Computed values

DFT-r2SCAN predicts that Pt substituting for Ag ($\mathrm{Pt_{Ag}}$) in Sr$_{6}$AgCu [P-31c, No. 163] (1 out of 4) has an average DOS within approximately ±0.4 eV of the Fermi level of 0.846 states/eV per atom.
rMS-RPBEl predicts that a neutral Cu vacancy (site 2 of 3) in AuCu5Zn2 [Pbam] (32-atom cell) has an average DOS within approximately ±0.4 eV of the Fermi level of 0.291 states/eV per atom.
DFT-r2SCAN predicts that Pb substituting for Ga ($\mathrm{Pb_{Ga}}$) in Rh$_{2}$Ga$_{2}$Ge [P-3m1, No. 164] (1 out of 12) has an average DOS within approximately ±0.4 eV of the Fermi level of 0.442 states/eV per atom.
DFT-HSE06 gives CsF2 [I4/mmm] an average DOS within approximately ±0.4 eV of the Fermi level of 0.425 states/eV per atom.
DFT-PBEsol gives La$_{2}$Rh$_{2}$Ga [Cmce, No. 64] an average DOS within approximately ±0.4 eV of the Fermi level of 0.770 states/eV per atom.
DFT-r2SCAN gives Fe substituting for Cr in Cr6AlP [Pm-3] (1 in 24) an average DOS within approximately ±0.4 eV of the Fermi level of 0.713 states/eV per atom.
DFT-r2SCAN gives Ag$_{2}$SnAsSe$_{4}$ [P1, No. 1] an average DOS within approximately ±0.4 eV of the Fermi level of 0.386 states/eV per atom.
DFT-HSE06 gives Hf substituting for Nb ($\mathrm{Hf_{Nb}}$) (8-fold site) in Nb$_{5}$W$_{4}$ [I4/mmm, No. 139] (1 out of 15) an average DOS within approximately ±0.4 eV of the Fermi level of 0.705 states/eV per atom.
MS0 predicts that rock-salt TiC [Fm-3m, No. 225] has an average DOS within approximately ±0.4 eV of the Fermi level of 0.128 states/eV per atom.
DFT-r2SCAN predicts that a neutral Cu-site vacancy ($\mathrm{V_{Cu}}$) (site 2 of 3) in Na$_{8}$Cu$_{5}$O$_{10}$ [Cm, No. 8] (46-atom supercell) has an average DOS within approximately ±0.4 eV of the Fermi level of 0.190 states/eV per atom, a spin polarization near the Fermi level of 69.24 %, a net spin magnetisation per cell of 3 Bohr magnetons and a largest on-site spin moment of 0.415 Bohr magnetons.
TM predicts that a neutral Mg antisite on the Pd site ($\mathrm{Mg_{Pd}}$) (site 3 of 4) in Ca$_{3}$MgPd$_{8}$ [Cm, No. 8] (36-atom supercell) has an average DOS within approximately ±0.4 eV of the Fermi level of 0.505 states/eV per atom.
MS0 predicts that Ca substituting for La in La4Si3 [I-43d] (12.5% Ca) has an average DOS within approximately ±0.4 eV of the Fermi level of 0.641 states/eV per atom.